Compound	Symmetry	Functional	Electron density-of-states effective mass [m_0]	NC (300 K) [per cm³]	Energy offset of the next same-spin conduction band [eV]	Hole effective mass [m_0]	mdh* [m_0]	Effective DOS Nv (T = 300 K) [per cm³]
Na2CoCl4	Pnma, No. 62	r²SCAN+U	10	7.9e+20	0.00	12	10	7.9e+20